DFT results

According to r2SCAN+SOC, CoIrV2Ge2 (space group Pm) has a computed widest gap near the Fermi level of 0.583 eV and a computed gap between filled and empty levels of 0.583 eV.
At the HSE06 hybrid DFT level, Cl incorporated on the S sublattice (Cl_S) in ordered Mg0.5Zn0.5S (space group P-4m2) (substitution level 1/16) shows a computed widest gap near the Fermi level of 3.563 eV and a computed gap between filled and empty levels of 0.000 eV.
According to HSE06 hybrid DFT, a sheet of Ge6SnSe8 has a computed widest gap near the Fermi level of 1.191 eV and a computed gap between filled and empty levels of 1.191 eV.
At the DFT (PBEsol) level, Au3K3As2 (space group R-3m) shows a computed widest gap near the Fermi level of 0.802 eV and a computed gap between filled and empty levels of 0.802 eV.